DFT results

| formula | symmetry | method | result |
|---|---|---|---|
| Cu5Zn7In | Imm2 | DFT-r2SCAN | unscreened plasma energy of free electrons 5.24 eV; least unscreened plasma energy over polarisations 5.11 eV; lowest plasmon 12.54 eV; plasmonic quality −ε1/ε2 at 633 nm 1.3; sunlight absorbed by an opaque piece 20 %; daylight through a 10 nm film 15 % |
| cubic LiBa2Pb6 | Fm-3m | DFT-r2SCAN | unscreened plasma energy of free electrons 2.97 eV; lowest plasmon 10.49 eV; plasmonic quality −ε1/ε2 at 633 nm 0.27; sunlight absorbed by an opaque piece 35 %; daylight through a 10 nm film 17 %; mean interband ε2 from 800 to 2500 nm 43 |
| tetragonal YCuGa2Al | I-4m2 | DFT-r2SCAN | unscreened plasma energy of free electrons 4.34 eV; least unscreened plasma energy over polarisations 3.24 eV; lowest plasmon 14.67 eV; plasmonic quality −ε1/ε2 at 633 nm 0.06; sunlight absorbed by an opaque piece 43 %; daylight through a 10 nm film 22 % |
| tetragonal Ca3Rh2Ag | P4/mmm | DFT-r2SCAN | unscreened plasma energy of free electrons 4.81 eV; least unscreened plasma energy over polarisations 4.07 eV; lowest plasmon 10.54 eV; plasmonic quality −ε1/ε2 at 633 nm 0.97; sunlight absorbed by an opaque piece 32 %; daylight through a 10 nm film 40 % |
| tetragonal CaY2Sc | P4/mmm | DFT-r2SCAN | unscreened plasma energy of free electrons 1.97 eV; least unscreened plasma energy over polarisations 1.51 eV; lowest plasmon 10.84 eV; plasmonic quality −ε1/ε2 at 633 nm 0.46; sunlight absorbed by an opaque piece 42 %; daylight through a 10 nm film 37 % |
| MgIr2Sn | P4/mmm | DFT-r2SCAN | unscreened plasma energy of free electrons 4.29 eV; least unscreened plasma energy over polarisations 3.82 eV; lowest plasmon 17.79 eV; sunlight absorbed by an opaque piece 45 %; daylight through a 10 nm film 28 %; width of hyperbolic range 0.00 eV |
| cubic Laves phase YbPt2 | - | DFT-r2SCAN | unscreened plasma energy of free electrons 4.32 eV; lowest plasmon 13.66 eV; plasmonic quality −ε1/ε2 at 633 nm 0.18; sunlight absorbed by an opaque piece 37 %; daylight through a 10 nm film 28 %; mean interband ε2 from 800 to 2500 nm 43 |
| rhombohedral Ca3Pd7Au2 | R-3m | DFT-r2SCAN | unscreened plasma energy of free electrons 3.37 eV; least unscreened plasma energy over polarisations 3.10 eV; lowest plasmon 8.90 eV; plasmonic quality −ε1/ε2 at 633 nm 0.44; sunlight absorbed by an opaque piece 39 %; daylight through a 10 nm film 28 % |
| Au2AgSn | Pmmn | DFT-r2SCAN | unscreened plasma energy of free electrons 6.07 eV; least unscreened plasma energy over polarisations 5.68 eV; lowest plasmon 10.74 eV; plasmonic quality −ε1/ε2 at 633 nm 0.57; sunlight absorbed by an opaque piece 29 %; daylight through a 10 nm film 16 % |
| orthorhombic ScMoNi6 | Pmm2 | DFT-r2SCAN | unscreened plasma energy of free electrons 3.08 eV; least unscreened plasma energy over polarisations 2.94 eV; lowest plasmon 9.76 eV; plasmonic quality −ε1/ε2 at 633 nm 0.11; sunlight absorbed by an opaque piece 37 %; daylight through a 10 nm film 15 % |
| La2MgCu2 | P4/mbm | DFT-r2SCAN | unscreened plasma energy of free electrons 3.31 eV; lowest plasmon 11.36 eV; plasmonic quality −ε1/ε2 at 633 nm 0.69; sunlight absorbed by an opaque piece 37 %; daylight through a 10 nm film 38 %; width of hyperbolic range 0.00 eV |
| hexagonal Li3Zn2Sn4 | P63/mmc | DFT-r2SCAN | unscreened plasma energy of free electrons 3.24 eV; least unscreened plasma energy over polarisations 2.61 eV; lowest plasmon 13.00 eV; sunlight absorbed by an opaque piece 51 %; daylight through a 10 nm film 19 %; width of hyperbolic range 0.00 eV |